Ag2HgCl4 (space group No. 65) by r2SCAN+rVV10 => density 5.64 g/cm³, energy above competing phases 15 meV/atom, cohesive energy 2.49 eV/atom
MgHfH4 (space group No. 166) by DFT (r2SCAN) => density 6.74 g/cm³, energy above competing phases 12 meV/atom, cohesive energy 3.33 eV/atom, states at Fermi level 0.10 per eV per atom
BaCaTaN3 (space group No. 14) by DFT (r2SCAN) => density 6.18 g/cm³, energy above competing phases 18 meV/atom, cohesive energy 5.79 eV/atom
Rb3O (space group No. 193) by optB86b-vdW => density 2.29 g/cm³, energy above competing phases 8 meV/atom, states at Fermi level 0.44 per eV per atom
YGaSi (space group No. 187) by DFT (r2SCAN) => density 5.28 g/cm³, energy above competing phases 29 meV/atom, cohesive energy 4.58 eV/atom, states at Fermi level 0.18 per eV per atom
BaGaGeSi4 (space group No. 62) by DFT (r2SCAN) => density 4.40 g/cm³, cohesive energy 4.13 eV/atom, states at Fermi level 0.142 per eV per atom
Mo2SiO8 (space group No. 5) by vdW-DF3-opt2 => density 3.94 g/cm³, energy above competing phases 88 meV/atom
LiMgScWN4 (space group Pc) by DFT (r2SCAN) => density 5.35 g/cm³, energy above competing phases 32 meV/atom, cohesive energy 5.52 eV/atom
Sc5SiS4 (space group No. 87) by DFT (r2SCAN) => density 3.46 g/cm³, energy above competing phases 2 meV/atom, cohesive energy 5.53 eV/atom, states at Fermi level 0.40 per eV per atom
Li4Ir3F (space group No. 194) by r2SCAN+rVV10 => density 11.01 g/cm³, energy above competing phases 41 meV/atom, cohesive energy 4.70 eV/atom, states at Fermi level 0.40 per eV per atom
LiCuO2 (space group No. 14) by r2SCAN+U+rVV10 => density 4.85 g/cm³, energy above competing phases -40 meV/atom
Tb4CoFeAlCrO12 (space group No. 2) by r2SCAN+rVV10 => density 7.98 g/cm³, energy above competing phases 9 meV/atom
monoclinic WO3 (space group P21/c), no spin by DFT (r2SCAN) => density 7.23 g/cm³, cohesive energy 6.44 eV/atom [expt.: WO3 (P21/c): density 7.16 g/cm³ (crystalline, approximate), cohesive energy 2439.8 kJ/mol (enthalpy of atomisation at 298.15 K)]
ordered Mg0.75Cd0.25Po (space group No. 121) by r2SCAN+rVV10 => density 5.78 g/cm³, energy above competing phases 3 meV/atom, cohesive energy 2.69 eV/atom
double perovskite Cs2InSbCl6 by rev-vdW-DF2 => density 3.44 g/cm³
FeW2O6 (space group No. 2) by r2SCAN+U => density 7.99 g/cm³, energy above competing phases 87 meV/atom